| compound | case | method | remark | result |
|---|---|---|---|---|
| CHCO* → CHC* + O* on Rh(111) precovered with 6.0 CH$_{3}$C/nm² | lateral cell area: 1.01 nm² | harmonic transition-state theory on rev-vdW-DF2 | this method missed its lab check on clean surfaces' barriers | log10 of the forward rate constant in s⁻¹ (200 °C) -12.2; log10 of the forward rate constant in s⁻¹ (300 °C) -7.8; log10 of the forward rate constant in s⁻¹ (400 °C) -4.7; log10 of the backward rate constant in s⁻¹ (300 °C, per site at unit coverages) 0.2 |
| reaction TiCp(NH)Cl3* → TiCp(NH)Cl2* + Cl* on N/Ti-terminated TiN(100) | - | harmonic transition-state theory on RPBE//rev-vdW-DF2 | - | log10 of the forward rate constant in s⁻¹ (200 °C) 9.8; log10 of the forward rate constant in s⁻¹ (300 °C) 10.4; log10 of the forward rate constant in s⁻¹ (400 °C) 10.8; log10 of the backward rate constant in s⁻¹ (300 °C, per site at unit coverages) 6.8 |
| CHCO* → CHC* + O* on Ir(211) | - | harmonic transition-state theory on r2SCAN+rVV10//rev-vdW-DF2 | the same calculation in rev-vdW-DF2 missed its lab check on barriers | log10 of the forward rate constant in s⁻¹ (200 °C) -4.0; log10 of the forward rate constant in s⁻¹ (300 °C) -1.0; log10 of the forward rate constant in s⁻¹ (400 °C) 1.2; log10 of the backward rate constant in s⁻¹ (300 °C, per site at unit coverages) -6.6 |
| formation of CH$_{3}$C(CH$_{3}$)O* and an adsorbed hydrogen atom from CH$_{3}$CH(CH$_{3}$)O* on silicon-terminated C49-type TiSi$_{2}$(021) (Miller indices for a < c < b) | - | harmonic transition-state theory on rev-vdW-DF2 | this method missed its lab check on barriers | log10 of the forward rate constant in s⁻¹ (200 °C) -2.1; log10 of the forward rate constant in s⁻¹ (300 °C) 0.6; log10 of the forward rate constant in s⁻¹ (400 °C) 2.5 |
| reaction between surface-bound IrF$_{6}$ and SiCl$_{3}$ yielding IrF$_{5}$ and SiCl$_{3}$F adsorbates on the Si-terminated (011) face of IrSi (axes chosen so that b < a < c) | - | harmonic transition-state theory on RPBE//rev-vdW-DF2 | only an estimate, as no saddle converged; further bonds break past the saddle | log10 of the forward rate constant in s⁻¹ (200 °C, per site at unit coverages) 5.6; log10 of the forward rate constant in s⁻¹ (300 °C, per site at unit coverages) 6.7; log10 of the forward rate constant in s⁻¹ (400 °C, per site at unit coverages) 7.5; log10 of the backward rate constant in s⁻¹ (300 °C, per site at unit coverages) -3.4 |
| the reaction BNB* → BN* + B* on Mo(110) | - | harmonic transition-state theory on RPBE//rev-vdW-DF2 | - | log10 of the forward rate constant in s⁻¹ (200 °C) 0.3; log10 of the forward rate constant in s⁻¹ (300 °C) 2.5; log10 of the forward rate constant in s⁻¹ (400 °C) 4.0; log10 of the backward rate constant in s⁻¹ (300 °C, per site at unit coverages) 3.4 |
| *Al(CH$_{3}$)$_{3}$ + *TaF$_{5}$ → *Al(CH$_{3}$)$_{3}$F + *TaF$_{4}$ on Al-terminated Al$_{3}$Ta(110) | - | harmonic transition-state theory on r2SCAN+rVV10//rev-vdW-DF2 | the same calculation in rev-vdW-DF2 missed its lab check on barriers; further bonds break past the saddle | log10 of the forward rate constant in s⁻¹ (200 °C, per site at unit coverages) -7.0; log10 of the forward rate constant in s⁻¹ (300 °C, per site at unit coverages) -3.3; log10 of the forward rate constant in s⁻¹ (400 °C, per site at unit coverages) -0.6; log10 of the backward rate constant in s⁻¹ (300 °C, per site at unit coverages) -4.5 |
| surface reaction TiI4* + SiH3* ⟶ TiI3* + SiH3I* on the Si/Ti-terminated Ti5Si3(0001) slab | - | harmonic transition-state theory on optB88-vdW//rev-vdW-DF2 | the same calculation in rev-vdW-DF2 missed its lab check on barriers; its magnetic state may differ from rev-vdW-DF2's; the program warned about an electronic state | log10 of the forward rate constant in s⁻¹ (200 °C, per site at unit coverages) 0.5; log10 of the forward rate constant in s⁻¹ (300 °C, per site at unit coverages) 2.5; log10 of the forward rate constant in s⁻¹ (400 °C, per site at unit coverages) 3.9 |
| conversion of Al(N(CH$_{3}$)$_{2}$)Cl$_{2}$(ad) to Al(N(CH$_{3}$)$_{2}$)Cl(ad) + Cl(ad) on the mixed Al/Ni termination of NiAl(110) | - | harmonic transition-state theory on rev-vdW-DF2 | this method missed its lab check on barriers | log10 of the forward rate constant in s⁻¹ (200 °C) 9.1; log10 of the forward rate constant in s⁻¹ (300 °C) 9.8; log10 of the forward rate constant in s⁻¹ (400 °C) 10.3; log10 of the backward rate constant in s⁻¹ (300 °C, per site at unit coverages) 11.9; log10 of the reaction probability per collision from the gas (300 °C) 0.0 |
| the reaction CoCl2* → CoCl* + Cl* on Co(0001) | - | harmonic transition-state theory on optB88-vdW//rev-vdW-DF2 | the same calculation in rev-vdW-DF2 missed its lab check on barriers; it probably has a faster way to split | log10 of the forward rate constant in s⁻¹ (200 °C) 9.9; log10 of the forward rate constant in s⁻¹ (300 °C) 10.4; log10 of the forward rate constant in s⁻¹ (400 °C) 10.7; log10 of the backward rate constant in s⁻¹ (300 °C, per site at unit coverages) 10.7; log10 of the reaction probability per collision from the gas (300 °C) 0.0 |
| reaction Ru(C2H5)Cp(CO)2* + O* → Ru(cyclo[CCHCHCHCH])(C2H5)(CO)2* + OH* on Ru(0001) precovered with 5.0 O per nm² | lateral cell area: 1.59 nm² | harmonic transition-state theory on rev-vdW-DF2 | this method missed its lab check on clean surfaces' barriers; may be too fast, as any rise to the separated fragments isn't counted | log10 of the forward rate constant in s⁻¹ (200 °C, per site at unit coverages) 4.6; log10 of the forward rate constant in s⁻¹ (300 °C, per site at unit coverages) 6.0; log10 of the forward rate constant in s⁻¹ (400 °C, per site at unit coverages) 7.0 |
| the reaction SiBr* → Br* + Si* on Si-terminated tetragonal WSi2(112) | - | harmonic transition-state theory on rev-vdW-DF2 | this method missed its lab check on barriers | log10 of the forward rate constant in s⁻¹ (200 °C) 10.5; log10 of the forward rate constant in s⁻¹ (300 °C) 10.9; log10 of the forward rate constant in s⁻¹ (400 °C) 11.1; log10 of the backward rate constant in s⁻¹ (300 °C, per site at unit coverages) 5.3 |